Simulation summary

DFT (LDA) gives W3MoTe7Se (Pm, no. 6) an electronic density of states near the Fermi level (within about 0.4 eV) of 0.314 states/eV per atom.
DFT-PBEsol predicts that antimony on the silicon site (SbSi) in MnP-type NiSi (Pnma, no. 62) (1-in-16 replacement) has an electronic density of states near the Fermi level (within about 0.4 eV) of 0.291 states/eV per atom.
DFT-r2SCAN gives ScGa2 (Fd-3m, no. 227) an electronic density of states near the Fermi level (within about 0.4 eV) of 0.416 states/eV per atom.
r²SCAN+SOC predicts that a neutral S vacancy (site 2 of 4) in 6R-TaS2 (R3m) (24-atom cell) has an electronic density of states near the Fermi level (within about 0.4 eV) of 0.398 states/eV per atom.
RPBE gives neutral nitrogen on the carbon site (NC) in TiTaCN (R3m, no. 160) (28 atoms/cell) an electronic density of states near the Fermi level (within about 0.4 eV) of 0.347 states/eV per atom.
SCAN predicts that phosphorus on the sulfur site (PS) (site 3 of 4) in MoReS4 (P-1, no. 2) (1-in-16 replacement) has an electronic density of states near the Fermi level (within about 0.4 eV) of 0.342 states/eV per atom.
PBE+rVV10L gives zinc on the indium site (ZnIn) in Ti2InN MAX phase (doped with 25% zinc) an electronic density of states near the Fermi level (within about 0.4 eV) of 0.490 states/eV per atom.
DFT-PBEsol predicts that a neutral Si vacancy in TaSiC2 (P63mc) (32-atom cell) has an electronic density of states near the Fermi level (within about 0.4 eV) of 0.349 states/eV per atom.
DFT-PBEsol gives ZrRe2 (P63/mmc, no. 194) an electronic density of states near the Fermi level (within about 0.4 eV) of 0.936 states/eV per atom.
DFT-PBEsol predicts that AuCuAl4 (Cmme, no. 67) (remark: doubtful) has an electronic density of states near the Fermi level (within about 0.4 eV) of 0.335 states/eV per atom.
DFT-PBE gives B substituting for C (site 2 of 2) in Si2CGe (P3m1) (12.5% B) (remark: doubtful) an electronic density of states near the Fermi level (within about 0.4 eV) of 0.121 states/eV per atom.
DFT-PBEsol predicts that TiPdGe (P31m, no. 157) has an electronic density of states near the Fermi level (within about 0.4 eV) of 0.625 states/eV per atom.